r2SCAN predicts that the (101) facet of orthorhombic CaMgZn (Amm2) has a surface energy of 0.78 J/m2.

r2SCAN gives the (102) facet of tetragonal AgCd2AlS4 (I-42m) a surface energy of 0.53 J/m2.

r2SCAN predicts that the (001) facet of monoclinic K2LiNbO4 (P21/c) has a surface energy of 0.22 J/m2.

r²SCAN+rVV10 predicts that the (331) facet of cubic NiGaSn (F-43m) (spin-restricted) has a surface energy of 1.30 J/m2.

r²SCAN+rVV10 gives the (10-14) facet of rhombohedral CuGeAsTe (R3m) a surface energy of 0.60 J/m2.

r²SCAN+rVV10 predicts that the (010) surface of Mn2VO5 (Pnma) has a surface energy of 0.83 J/m2.

r2SCAN gives the (101) surface of Co2Al9 (P21/c) (no spin) a surface energy of 1.50 J/m2.

r2SCAN predicts that the (201) facet of triclinic Cu5Au4Al (P-1) has a surface energy of 1.14 J/m2.